Calculated properties

| Formula | Case | Method | Remark | Equilibrium trap charge state with E_F at E_v of a-La2O3 [e] | Stable charge state at the CBM of amorphous La2O3 [e] |
|---|---|---|---|---|---|
| vacant O site near the boundary between non-crystalline La2O3 and non-crystalline SiO2 | distance to interface 2 = 1.5 Å, in a-La2O3, La coordination number 4 | HISS | one site in one model; shallow levels aren't counted; the defect moves or rebonds away from this site; a nearby site is lower; a lower state of another sort isn't counted; a lower structure may be missing | 2 | -1 |